We ran a hydrogen-like model (on r²SCAN's band mass) on Ge-site As in ordered Sn₀.₇₅Ge₀.₂₅O₂ (Immm) (remark: a hydrogen-like estimate) and found that its E_C − E_D (HSE06) is 0.02 eV and its HSE06-calculated depth ΔE of the deepest defect level from the closer of E_c and E_v is 0.02 eV.
When CaMg₂F₆ (P-31m) is calculated with r2SCAN, the mean atomic volume is 12.5 Å³ per atom.